LaMoN<sub>3</sub>(2-1-13) surface in R-3
functional: r²SCAN
surface energy: 0.56 J/m^2

Li<sub>3</sub>ScP<sub>2</sub>(01-12) surface in P-3m1
functional: r²SCAN
surface energy: 0.83 J/m^2